First-principles data

GGA-PBE run on TbInO3 in P63cm finished: heat of formation = -2.55 eV atom⁻¹
r²SCAN run on GeIn2Na2Se6 in No. 9 finished: heat of formation = -0.85 eV atom⁻¹